Calculated properties

Within ωB97M-V/SMD//B3LYP-D4, the third transition state in the aqueous cleavage of the Zr-O bond of Zr(OSiH3)2(OH)-OSiH3 (a cluster model of a silicate of Zr) by HF (3 further explicit waters, etchant at 1 mol/L, a path on which the metal first binds the new group; at this point: Zr-O breaks) is found to have a partial charge on the central Zr from IAO population analysis of 1.82 e and an IAO charge on the leaving O of -0.89 e.